DFT results

r2SCAN+rVV10 predicts that an aluminum (111) (Fm-3m)/Zr2InN (0001) (P6_3/mmc) stack has a work of separation of 3.51 J/m², a shortest distance across of 2.77 Å and a contact potential of -0.412 eV.
r2SCAN+rVV10 gives a tantalum (100) (Im-3m)/YbHg (100) (Pm-3m) stack a work of separation of 2.60 J/m², a shortest distance across of 2.82 Å and a contact potential of -0.113 eV.